compound, symmetry, system, method, remark, result
GaAlPd₅Mg, "I4mm, #107", -, PET-OMat-S (machine-learned potential), -, shear modulus (VRH average) 49.81 GPa; Hill Young's modulus EH 132.6 GPa; C11 188.2 GPa; C12 93.03 GPa; C13 114.0 GPa; C33 160.5 GPa
PdW₄, "Fmmm, #69", -, MACE-MPA-0 (machine-learned potential), -, shear modulus (VRH average) 72.67 GPa; Hill Young's modulus EH 202.1 GPa; VRH Poisson's ratio 0.391; longitudinal wave velocity of the polycrystalline aggregate 4.775 km s⁻¹; vt (polycrystal) 2.023 km s⁻¹; Debye temperature from elastic constants 271.7 K
1T-VSe₂, -, P = 0.5 GPa, LDA, doubtful, shear modulus (VRH average) 38.85 GPa; Hill Young's modulus EH 95.06 GPa; C11 177.1 GPa; C12 38.98 GPa; C13 30.33 GPa; C33 52.09 GPa
MgGeTe₂, "P4/mmm, #123", -, r²SCAN, -, shear modulus (VRH average) 37.38 GPa; Hill Young's modulus EH 91.16 GPa; C11 103.0 GPa; C12 42.31 GPa; C13 15.76 GPa; C33 133.3 GPa
GaCuPdPt, "P4mm, #99", -, PET-OMAD-S (machine-learned potential), -, shear modulus (VRH average) 56.96 GPa; Hill Young's modulus EH 154.1 GPa; C11 254.7 GPa; C12 125.1 GPa; C13 153.8 GPa; C33 197.2 GPa
Pt₆Ta₇, "R-3m, #166", -, EAM (force field), -, shear modulus (VRH average) 42.31 GPa; Hill Young's modulus EH 117.7 GPa; C11 248.1 GPa; C12 146.3 GPa; C13 144.0 GPa; C33 247.0 GPa
Cu₈Co, "I4/mmm, #139", -, SevenNet-0 (machine-learned potential), -, shear modulus (VRH average) 36.66 GPa; Hill Young's modulus EH 101.2 GPa; C11 198.8 GPa; C12 101.4 GPa; C13 124.9 GPa; C33 169.7 GPa
Pb₂BaTe₂Se, "Immm, #71", in the SrPb₂Te₂Se lattice, PBEsol, -, shear modulus (VRH average) 20.79 GPa; Hill Young's modulus EH 55.06 GPa; VRH Poisson's ratio 0.325; longitudinal wave velocity of the polycrystalline aggregate 3.260 km s⁻¹; vt (polycrystal) 1.662 km s⁻¹
In4Al3P4Sb3, R3m, -, PET-OMAD-S (machine-learned potential), -, shear modulus (VRH average) 26.29 GPa; Hill Young's modulus EH 68.45 GPa; C11 96.58 GPa; C12 39.19 GPa; C13 34.16 GPa; C33 110.1 GPa
NS₂, "Im-3, #204", -, r2SCAN+D3(BJ), -, shear modulus (VRH average) 7.48 GPa; Hill Young's modulus EH 19.25 GPa; C11 26.79 GPa; C12 9.18 GPa; C44 6.71 GPa
InCs₂F₅, "P4/mmm, #123", -, SevenNet-0 (machine-learned potential), -, shear modulus (VRH average) 8.81 GPa; Hill Young's modulus EH 22.47 GPa; C11 26.97 GPa; C12 3.49 GPa; C13 8.48 GPa; C33 74.17 GPa
Hf2In2C, R-3m, -, PET-OMAD-S (machine-learned potential), -, shear modulus (VRH average) 51.42 GPa; Hill Young's modulus EH 132.3 GPa; C11 194.5 GPa; C12 53.25 GPa; C13 50.67 GPa; C33 234.9 GPa